Simulation summary

formula	system	theory	remark	result
transition state for protolytic elimination of HF from TaF₅ + (CH₃)₂NNH₂ to form Ta(CH₃N(CH₃)NH)F₄ in the gas phase	on the singlet surface	ωB97X-D3(BJ)	-	magnitude of the imaginary frequency 545 cm-1; total Hirshfeld charge on the first reactant's atoms -0.32 e
N on O's site in amorphous In-Ga oxide (In:Ga = 1:1)	at an O site originally bonded to Ga at 2.02 Å, In at 2.09 Å, In at 2.17 Å, In at 2.33 Å	HISS	a learned potential made the glass; not checked against measurements, and a related check on crystals missed; a single hole may be bound too weakly; one site in one model	effective correlation energy U -0.35 eV
the gas-phase ion-pair formation e⁻ + SnCl3(OMe) → SnCl2(OMe)⁺ + Cl⁻ + e⁻	-	ωB97M-V//ωB97X-D3(BJ)	not checked against measurements	thermochemical threshold energy at 0 K 8.34 eV
interstitial C at the coincidence interface of tetragonal WSi2(110) with Ti-terminated TiN(111)	one solute atom per 0.71 nm², matched at 4:9 surface cells, rotated by 0.2°, TiN strained by 1.2% and 0.4%	RPBE	the same calculation in r2SCAN missed its lab check; an idealized interface, with no sites tried inside the TiN; the conductor would break within itself first	Rice-Wang change in the work of separation per solute atom (negative if embrittling) (solute on the WSi2 fracture surface) -0.89 eV